First-principles data

We ran hybrid DFT (HSE06) on F on C's site next to vanadium (V, which isn't a vacancy) on Si's site in 4H-SiC [P63mc] (4H polytype, charge +2, spin 1, on the hexagonal site of C and the quasi-cubic site of Si, about C1 symmetry, nucleus: C with 3 Si at 1.86 to 1.87 Å and 1 V at 2.03 Å, 2.03 Å from the atom with the most spin) and found that its A(¹³C) principal value (smallest in magnitude) is -14.6 MHz, its A(¹³C) principal value (second largest in magnitude) is -14.9 MHz, its largest-magnitude principal component of the carbon-13 HFC tensor is -16.1 MHz and its core-polarization contribution to the ¹³C isotropic hyperfine coupling constant is 2.02 MHz.